Within r²SCAN+rVV10, cubic Au3InTiTe4 [No. 215] is found to have a m*_DOS (electrons) of 4.7 m0, a 300 K effective density of conduction-band states NC of 2.5e+20 cm⁻³, a CB1–CB2 separation of 0.12 eV, a hole eff. mass of 0.55 m0, a hole DOS mass mdh of 1.2 m0 and an effective density of states in the valence band at 300 K of 3.2e+19 cm⁻³.
Within r²SCAN with spin–orbit coupling, trigonal CsLa(SeO4)2 [No. 147] is found to have a magnitude of the valence-band spin splitting of 0.00 meV, a valence-band spin-splitting strength αv of 0.00 eV Å, a conduction-band spin splitting Δc of 0.00 meV and a spin-splitting strength α in the conduction band of 0.00 eV Å.
Within r²SCAN+U, rhombohedral CdCoF6 [No. 148] is found to have a heat of formation of -2.04 eV per atom.
monoclinic Sc3RuC4 [No. 12] was studied in r2SCAN, where its real part of the dielectric function at 633 nm equals 8.6 and its ε2 at 633 nm equals 15.
tetragonal Cs2SrPbBr6 [No. 123] was studied in r²SCAN+rVV10 shifted to the HSE06 gap, where its direct-transition absorption onset at α = 1 × 10⁴ cm⁻¹ equals 2.87 eV, its calculated excess of the optical onset over the energy gap equals 0.01 eV, its direct-transition absorption onset at α = 10 × 10⁴ cm⁻¹ equals 3.71 eV, its direct absorption coefficient at 589 nm equals 0.00 per μm and its photovoltaic efficiency limit of a 0.5 μm film from direct optical transitions equals 6.0 %.
Within r2SCAN, orthorhombic La7S [No. 63] is found to have a magnetic polarization J of 0.004 T and a spin polarisation at the Fermi level of 3 %.
Within r²SCAN with spin–orbit coupling, rhombohedral Cs2TlRh3F12 [No. 166] is found to have a magnitude of the valence-band spin splitting of 0.00 meV, a valence-band spin-splitting strength αv of 0.00 eV Å, a conduction-band spin splitting Δc of 0.00 meV and a spin-splitting strength α in the conduction band of 0.00 eV Å.
rhombohedral Na3Co(NO2)6 [No. 148] was studied in r²SCAN+U shifted to the HSE06 gap, where its direct-transition absorption onset at α = 1 × 10⁴ cm⁻¹ equals 4.23 eV, its calculated excess of the optical onset over the energy gap equals 0.02 eV, its direct-transition absorption onset at α = 10 × 10⁴ cm⁻¹ equals 4.25 eV, its direct absorption coefficient at 589 nm equals 0.00 per μm and its photovoltaic efficiency limit of a 0.5 μm film from direct optical transitions equals 0.0 %.